Computed values

With DFT (r2SCAN), we obtain for the (101) surface of NdCu9Sn4 (I4/mcm) a surface energy of 1.14 J m-2. Calculations on a CeCo3Cu2(30-31) slab (P6/mmm) with RPBE yield a surface energy of 1.40 J m-2.